Simulation summary

When bismuth substituting for germanium in germanium dioxide (space group Ima2) (sublattice concentration 1/12) is calculated with DD-r2SCANH, the computed energy gap between occupied and unoccupied states is 4.681 eV, the net spin magnetic moment per cell is 1 μ_B and the highest spin magnetic moment among all atomic sites is 0.429 μ_B.
We ran r2SCAN on the (110) surface plane of V3GaC (space group Cmcm) (slab thickness = 11.3 Å) and found that its average nearest-neighbor distance ⟨dNN⟩ is 2.076 Å, its extent of the slab's atomic coordinates along the surface normal is 10.31 Å and its shortest nearest-neighbor distance is 1.879 Å.
When In2Al2Se3S (space group Cm) is calculated with PBEsol, the enthalpy of formation is -0.64 eV/atom.
We ran r2SCAN on the (100) surface plane of IrCoNi2Al4 (space group I4mm) (slab thickness = 4.0 Å) and found that its average nearest-neighbor distance ⟨dNN⟩ is 2.471 Å, its extent of the slab's atomic coordinates along the surface normal is 2.148 Å and its shortest nearest-neighbor distance is 2.454 Å.